First-principles data

1. NbNi₂Al₃ (No. 123): AM05 energy of formation -0.56 eV per atom
2. C7H8N4Te (P21), -2% biaxial strain in the (010) plane: HSE06+D3 calculated smallest direct gap 2.420 eV